First-principles data

1. tetragonal CrIr (P4/mmm), (110)-oriented surface, t_film = 16.8 Å: TASK (remark: doubtful: the cells may be in different spin or electronic states, so their differences needn't come from the stated change) DOS within ~0.2 eV of EF 0.858 states/eV per atom
2. tetragonal CoAl2S4 (I4_1/amd): optB88-vdW (remark: not the ground state) maximum site-projected spin moment 2.321 μ_B
3. CaLa2O4 (Fd-3m): DD-PBE0 calculated largest gap near EF 6.273 eV, calculated gap between the highest occupied and lowest unoccupied levels 6.273 eV
4. trigonal Mo2V2S7Te (P3m1), neutral Te-on-S antisite (site 6 of 7), 36 atoms/cell: PBEsol+DMFT maximum long-time d-shell magnetic moment in the paramagnetic phase 0.518 μ_B, highest instantaneous on-site magnetic moment of the d electrons 1.833 μ_B
5. AcFBrI, F-site S in a sheet, 1 out of 9: r²SCAN substitutional energy 5.81 eV
6. monoclinic K4NiO4 (C2/m): optPBE-vdW net magnetization 0.22 μ_B/atom
7. orthorhombic Al7P2As5 (Imm2), neutral missing As atom (site 3 of 3), 28 atoms/cell: HSE calculated largest gap near EF 0.847 eV, calculated gap between the highest occupied and lowest unoccupied levels 0.304 eV, total spin moment per cell 1 μ_B, maximum site-projected spin moment 0.095 μ_B
8. RuAl8, (100) film, approx. thickness: 13 Å, orientation: {110} (parent cubic basis), substitution: Ti for outermost Al: HISS net magnetization 0.35 μ_B/atom
9. triclinic AgCu19 (P-1), neutral missing Cu atom (site 9 of 10), 40-atom host supercell, Ag-rich regime: HSE (remark: doubtful: it includes the strain energy of another functional's geometry) formation energy E_f 1.03 eV
10. Zr6PdIn (Pm-3), Pb substituting for In, 1 in 4: GGA-PBEsol substitutional energy 0.09 eV
11. Hf5ScRu4Ni2 (I4/mmm): r²SCAN ΔEf -0.68 eV atom⁻¹
12. tetragonal Ni5Ga2Sb (I4/mmm), (100)-oriented surface, t_film = 9.3 Å: rMS-RPBEl workfunction 4.55 eV
13. orthorhombic CsMnO4 (Pnma), (001) surface, 7.9 Å film: r²SCAN E_vac − E_CBM 5.01 eV
14. monoclinic PbTiO3 (P2_1/m), neutral missing O atom (1-fold site), 30-atom cell, μi = μi(pure element): r²SCAN formation energy E_f 5.02 eV
15. tetragonal Ru4FeIr4 (I4/mmm), (110)-oriented surface, t_film = 11.3 Å: GGA-PBEsol surface formation energy 3.52 J m⁻²
16. monoclinic Zr8CO3 (C2/m), neutral missing Zr atom (site 1 of 3), 36 atoms/cell: r2SCAN+SOC DOS within ~0.4 eV of EF 0.587 states/eV per atom
17. monoclinic Ga2Al2N3As (Cm), neutral missing Ga atom (site 4 of 4), 32-atom cell, μi = μi(pure element): GGA-PBEsol (remark: doubtful: it relaxed to a cell whose proportions differ from the given one's by over 8%) formation energy E_f -0.04 eV
18. monoclinic MgV2Se4 (C2/m), (010)-oriented surface, t_film = 5.1 Å: rMS-RPBEl DOS within ~0.2 eV of EF 0.106 states/eV per atom, spin polarisation in the vicinity of the Fermi level -49.60 %, maximum site-projected spin moment 2.054 μ_B
19. In3GaAl2AsSb5 (P1): r²SCAN hole conductivity effective mass (directional harmonic mean) 0.102 m0, mixing enthalpy with respect to C2 Ga4Al2AsSb5 and C2 In4Al2AsSb5 1.403 meV per atom
20. hexagonal Ta2Ni3Al (P6_3/mmc), (10-10)-oriented surface, t_film = 8.4 Å: GGA-PBEsol DOS within ~0.2 eV of EF 1.400 states/eV per atom
21. Rb5AuO2Te (P4/mmm): GGA-PBEsol calculated band gap Eg 1.29 eV
22. SrAl (R-3m): PET-OMAD-S (machine-learned potential) ΔEf -0.19 eV atom⁻¹
23. trigonal Cd6S4SeTe (P3m1): HSE calculated largest gap near EF 0.737 eV, calculated gap between the highest occupied and lowest unoccupied levels 0.737 eV
24. monoclinic RuOsSe4 (P2/m), neutral missing Ru atom, 24-atom cell, μi = μi(pure element): MS2 (remark: doubtful: it includes the strain energy of another functional's geometry) formation energy E_f 2.28 eV
25. monoclinic PtSeTe (C2/m): r²SCAN DOS within ~0.4 eV of EF 0.332 states/eV per atom
26. rhombohedral ZrTi3NbN5 (R3m), neutral Nb-on-Ti antisite (site 1 of 3), 40 atoms/cell: GGA-PBEsol (remark: doubtful: the cells may differ in a second way, such as a distortion that only some of them made, so their differences needn't come from the stated change) DOS within ~0.4 eV of EF 0.396 states/eV per atom
27. orthorhombic MgZn2S2Se (Imm2), (010)-oriented surface, t_film = 11.8 Å: HSE calculated band gap Eg 3.26 eV
28. tetragonal Sr3MgCd3La (I4/mmm): r²SCAN ΔEf -0.28 eV atom⁻¹
29. cubic W3Ir (Pm-3n): LAK ΔEf -0.04 eV atom⁻¹
30. cubic Ag3Te (Pm-3m): HSE (remark: doubtful) DOS within ~0.4 eV of EF 0.188 states/eV per atom
31. monoclinic CuTi2O5 (C2/c), neutral missing O atom (3-fold site), 32 atoms/cell: GGA-PBEsol total spin moment per cell 0.001 μ_B, maximum site-projected spin moment 0.402 μ_B
32. tetragonal Ca2PdAu (P4/mmm), Ca-site Cd, 1 out of 16: GGA-PBEsol DOS within ~0.4 eV of EF 0.426 states/eV per atom